PBE+U gives Ti3VO6 (space group Cmmm) a magnetic moment of 0.0 μB/atom.

WC predicts that an atomically thin sheet of molybdenum disulphide (+1.5% in-plane uniaxial strain perpendicular to the shortest lattice vector) (remark: without LO-TO splitting) has a highest zone-center phonon of 467 cm-1.